Computed values

formula & case & method & distance between the Cu and C atoms whose bond is broken in the reaction [angstrom] & Mayer bond order of the reaction's scissile Cu–C bond & distance between the H and O atoms whose bond is broken in the reaction [angstrom] & Mayer bond order of the reaction's scissile H–O bond & separation of the copper and oxygen atoms between which the reaction forms a bond [angstrom] & Mayer bond order of the Cu–O bond formed in the reaction \\
\hline
product complex of the gas-phase protolysis Cu(P(CH3)3)Cp + CH3OH → Cu(P(CH3)3)(CH3O) + CpH & singlet state & ωB97X-D3(BJ) & 2.04 & 1.08 & 3.23 & 0.00 & 1.88 & 0.67 \\